Simulation summary

We ran HSE06 hybrid DFT on a vacant Zn site in tetragonal dizinc titanate (Wyckoff site 4a, x = 0, y = 0.24, z = 0) and found that its triple donor level (3+/2+) above E$_v$ is 0.41 eV, its triple donor level (3+/2+) below E$_c$ is 3.75 eV, its double donor level (2+/+) above E$_v$ is 0.81 eV and its double donor level (2+/+) below E$_c$ is 3.35 eV.